{"compound": "Janus SnSSe", "space_group": "P3m1, trigonal", "method": "PBE+D3", "mean electron mass [m_e]": 0.32}